{"formula": "NbNi8", "sg": "I4/mmm, #139", "xc": "GGA-PBEsol", "remark": "the magnetic order is undecided", "magnetization M [Bohr magnetons per atom]": 0.10}
{"formula": "CuMgPS4", "sg": "I-4, #82", "xc": "r²SCAN", "magnetization M [Bohr magnetons per atom]": 0.00}
{"formula": "LiBaAl3N4", "sg": "P4_2/m, #84", "xc": "r2SCAN+rVV10", "magnetization M [Bohr magnetons per atom]": 0.00}
{"formula": "Ba3In2Te4", "sg": "P-3m1, #164", "xc": "r2SCAN+rVV10", "magnetization M [Bohr magnetons per atom]": 0.00}
{"formula": "Ti4C3Bi", "sg": "C2/m, #12", "xc": "r²SCAN", "magnetization M [Bohr magnetons per atom]": 0.00}
{"formula": "LiBaMgAlSiN4", "sg": "P4_2, #77", "xc": "r2SCAN+rVV10", "magnetization M [Bohr magnetons per atom]": 0.00}
{"formula": "MnPt4Ga2", "sg": "Ibam, #72", "xc": "r²SCAN", "magnetization M [Bohr magnetons per atom]": 0.00}
{"formula": "BaCoS2", "sg": "P21/m", "xc": "r²SCAN", "magnetization M [Bohr magnetons per atom]": 0.00}
{"formula": "NaCdIn3(P2S6)3", "sg": "R3, #146", "xc": "r2SCAN+rVV10", "magnetization M [Bohr magnetons per atom]": 0.00}
{"formula": "MgScHf2N4", "sg": "Pmma", "xc": "r²SCAN", "magnetization M [Bohr magnetons per atom]": 0.00}
{"formula": "MgGa2SiP4", "sg": "Pmn2_1, #31", "xc": "r²SCAN", "magnetization M [Bohr magnetons per atom]": 0.00}
{"formula": "Hf3ReSi3", "sg": "Cmcm, #63", "xc": "r²SCAN", "magnetization M [Bohr magnetons per atom]": 0.00}
{"formula": "ScCoAl", "sg": "Pnma, #62", "xc": "GGA-PBEsol", "magnetization M [Bohr magnetons per atom]": 0.00}
{"formula": "Y2MgPtW2O12", "sg": "P2_1, #4", "xc": "r²SCAN", "magnetization M [Bohr magnetons per atom]": 0.00}
{"formula": "Sc6Co8Ni8Si7", "sg": "Fm-3m, #225", "xc": "r²SCAN", "remark": "the magnetic order is undecided", "magnetization M [Bohr magnetons per atom]": 0.02}
{"formula": "Rh4CdZnTe2", "sg": "I4/mmm, #139", "xc": "r²SCAN", "magnetization M [Bohr magnetons per atom]": 0.00}